Calculated properties

Mg4SSe2Te (Pmm2) by HSE06 -> formation energy -1.33 eV per atom